Computed values

compound; method; remark; result
melt-quenched amorphous 93.6HfO2·6.4Nb2O5; r²SCAN+rVV10; a learned potential made the glass; "volumetric mass density 8.932 g/cm^3; Young modulus 142 GPa; average coordination number of the cations 6.44; average bond length 2.098 Å; formation energy per atom -3.61 eV atom⁻¹"
non-crystalline CoNiB (atomic ratio Co:Ni:B = 62:5:33); r²SCAN; a learned potential made the glass; "volumetric mass density 7.981 g/cm^3; average coordination number Z 11.8; average bond length 2.327 Å; formation energy per atom -0.0215 eV atom⁻¹"
amorphous Sc36Ta36Hf23Zr5 oxide; r²SCAN+rVV10; a learned potential made the glass; "volumetric mass density 6.955 g/cm^3; Young modulus 127 GPa; average coordination number of the cations 6.04; average bond length 2.063 Å; formation energy per atom -3.48 eV atom⁻¹"
Ta20.9Ba13.4O65.7 glass; r²SCAN+rVV10; a learned potential made the glass; "volumetric mass density 6.738 g/cm^3; Young modulus 57.6 GPa; average coordination number of the cations 6.43; average bond length 2.354 Å; formation energy per atom -3.20 eV atom⁻¹"
amorphous Zr43Sc29Ta18Y10 oxide; r²SCAN+rVV10; a learned potential made the glass; "volumetric mass density 5.580 g/cm^3; Young modulus 116 GPa; average coordination number of the cations 6.19; average bond length 2.114 Å; formation energy per atom -3.59 eV atom⁻¹"
amorphous Ta52Ba27Te21 oxide; r²SCAN+rVV10; a learned potential made the glass; "volumetric mass density 6.583 g/cm^3; Young modulus 58.0 GPa; average coordination number of the cations 5.96; average bond length 2.279 Å; formation energy per atom -2.74 eV atom⁻¹"
Si–Al–Zr–O–N glass (18.8 at.% Si, 14.5 at.% Al, 5.9 at.% Zr, 40.8 at.% O and 20.1 at.% N); r²SCAN+rVV10; a learned potential made the glass; "volumetric mass density 3.318 g/cm^3; Young modulus 143 GPa; average coordination number of the cations 4.42; average bond length 1.834 Å; formation energy per atom -2.45 eV atom⁻¹"
Al–Mg–O–N glass (38.8 at.% Al, 3.8 at.% Mg, 48.2 at.% O and 9.2 at.% N); r²SCAN+rVV10; a learned potential made the glass; "volumetric mass density 3.039 g/cm^3; Young modulus 158 GPa; average coordination number of the cations 4.38; average bond length 1.838 Å; formation energy per atom -2.85 eV atom⁻¹"
non-crystalline CoHfB (atomic ratio Co:Hf:B = 58:8:34); r²SCAN; a learned potential made the glass; "volumetric mass density 8.953 g/cm^3; average coordination number Z 11.5; average bond length 2.377 Å; formation energy per atom -0.136 eV atom⁻¹"
Si–Zr–Al–Mg–O–N glass (25.2 at.% Si, 6.4 at.% Zr, 3.4 at.% Al, 2.6 at.% Mg, 44.9 at.% O and 17.4 at.% N); r²SCAN+rVV10; a learned potential made the glass; "volumetric mass density 3.231 g/cm^3; Young modulus 120 GPa; average coordination number of the cations 4.40; average bond length 1.817 Å; formation energy per atom -2.50 eV atom⁻¹"
amorphous Sb10Te85Se5; r²SCAN+rVV10; a learned potential made the glass; "volumetric mass density 5.726 g/cm^3; Young modulus 19.0 GPa; average coordination number Z 2.35; average bond length 2.841 Å; formation energy per atom 0.0876 eV atom⁻¹"
In33.3Zn5.3Ge2O59.3 glass; r²SCAN+rVV10; a learned potential made the glass; "volumetric mass density 6.623 g/cm^3; Young modulus 109 GPa; average coordination number of the cations 5.36; average bond length 2.127 Å; formation energy per atom -1.75 eV atom⁻¹"
Al26.2Si7.7Lu4.6O61.5 glass; r²SCAN+rVV10; a learned potential made the glass; "volumetric mass density 3.783 g/cm^3; Young modulus 128 GPa; average coordination number of the cations 4.64; average bond length 1.848 Å; formation energy per atom -3.23 eV atom⁻¹"
amorphous Al58Si35Ba7 oxynitride with 40% N; r²SCAN+rVV10; a learned potential made the glass; "volumetric mass density 3.270 g/cm^3; Young modulus 153 GPa; average coordination number of the cations 4.48; average bond length 1.928 Å; formation energy per atom -2.33 eV atom⁻¹"
Hf25.5Al9.4O65.1 glass; r²SCAN+rVV10; a learned potential made the glass; "volumetric mass density 8.130 g/cm^3; Young modulus 155 GPa; average coordination number of the cations 5.97; average bond length 2.044 Å; formation energy per atom -3.60 eV atom⁻¹"
amorphous Si10Te90; r²SCAN+rVV10; a learned potential made the glass; "volumetric mass density 5.342 g/cm^3; Young modulus 17.9 GPa; average coordination number Z 2.36; formation energy per atom 0.0931 eV atom⁻¹"
Ta21.4Sc4.6Zr4.6O69.5 glass; r²SCAN+rVV10; a learned potential made the glass; "volumetric mass density 7.032 g/cm^3; Young modulus 108 GPa; average coordination number of the cations 5.96; average bond length 2.023 Å; formation energy per atom -3.21 eV atom⁻¹"
Al17.6Hf11.3Si5.9La1.8O63.4 glass; r²SCAN+rVV10; a learned potential made the glass; "volumetric mass density 5.433 g/cm^3; Young modulus 131 GPa; average coordination number of the cations 5.20; average bond length 1.958 Å; formation energy per atom -3.36 eV atom⁻¹"
GeAsTe glass (atomic ratio Ge:As:Te = 16:50:34); r²SCAN+rVV10; a learned potential made the glass; "volumetric mass density 5.197 g/cm^3; Young modulus 24.7 GPa; average coordination number Z 2.83; average bond length 2.568 Å; formation energy per atom 0.0982 eV atom⁻¹"
non-crystalline CoFeB (atomic ratio Co:Fe:B = 59:31:10); r²SCAN; a learned potential made the glass; "volumetric mass density 8.218 g/cm^3; average coordination number Z 12.4; average bond length 2.486 Å; formation energy per atom 0.0516 eV atom⁻¹"
Si20P8.2Al4.6O67.3 glass; r²SCAN+rVV10; a learned potential made the glass; "volumetric mass density 2.290 g/cm^3; Young modulus 59.9 GPa; average coordination number of the cations 4.05; average bond length 1.618 Å; formation energy per atom -2.81 eV atom⁻¹"
In22.7Ga11.7Sn4.7O60.9 glass; r²SCAN+rVV10; a learned potential made the glass; "volumetric mass density 6.423 g/cm^3; Young modulus 111 GPa; average coordination number of the cations 5.37; average bond length 2.075 Å; formation energy per atom -1.84 eV atom⁻¹"
Si27.7Zr5.7O66.7 glass; r²SCAN+rVV10; a learned potential made the glass; "volumetric mass density 2.662 g/cm^3; Young modulus 70.5 GPa; average coordination number of the cations 4.23; average bond length 1.710 Å; formation energy per atom -3.05 eV atom⁻¹"
amorphous Ga70Sn30 oxide; r²SCAN+rVV10; a learned potential made the glass; "volumetric mass density 5.764 g/cm^3; Young modulus 131 GPa; average coordination number of the cations 5.04; average bond length 1.958 Å; formation energy per atom -1.92 eV atom⁻¹"
non-crystalline ZrCoTiTa (atomic ratio Zr:Co:Ti:Ta = 39:27:21:13); r²SCAN; a learned potential made the glass; "volumetric mass density 7.990 g/cm^3; average coordination number Z 12.4; average bond length 2.932 Å; formation energy per atom -0.00772 eV atom⁻¹"
Ti19.7La7.9Nb3.8Al3.1O65.5 glass; r²SCAN+rVV10; a learned potential made the glass; "volumetric mass density 4.643 g/cm^3; Young modulus 104 GPa; average coordination number of the cations 6.01; average bond length 2.106 Å; formation energy per atom -3.38 eV atom⁻¹"
amorphous Co61P21Ta18; r²SCAN; a learned potential made the glass; "volumetric mass density 10.42 g/cm^3; average coordination number Z 11.9; average bond length 2.553 Å; formation energy per atom -0.233 eV atom⁻¹"
Ti19.9Hf8.5Nb4.2O67.4 glass; r²SCAN+rVV10; a learned potential made the glass; "volumetric mass density 5.509 g/cm^3; Young modulus 122 GPa; average coordination number of the cations 5.86; average bond length 1.993 Å; formation energy per atom -3.34 eV atom⁻¹"
In28.1Sn8Ge1.9O62 glass; r²SCAN+rVV10; a learned potential made the glass; "volumetric mass density 6.703 g/cm^3; Young modulus 108 GPa; average coordination number of the cations 5.64; average bond length 2.124 Å; formation energy per atom -1.77 eV atom⁻¹"
GeAsTeSe glass (atomic ratio Ge:As:Te:Se = 5:6:10:79); r²SCAN+rVV10; a learned potential made the glass; "volumetric mass density 4.419 g/cm^3; Young modulus 12.5 GPa; average coordination number Z 2.18; average bond length 2.420 Å; formation energy per atom 0.0315 eV atom⁻¹"
GeSbSe glass (atomic ratio Ge:Sb:Se = 16:16:68); r²SCAN+rVV10; a learned potential made the glass; "volumetric mass density 4.565 g/cm^3; Young modulus 15.8 GPa; average coordination number Z 2.52; average bond length 2.478 Å; formation energy per atom -0.169 eV atom⁻¹"
amorphous Ta71Si24Ga5 oxide; r²SCAN+rVV10; a learned potential made the glass; "volumetric mass density 6.101 g/cm^3; Young modulus 71.7 GPa; average coordination number of the cations 5.08; average bond length 1.877 Å; formation energy per atom -2.95 eV atom⁻¹"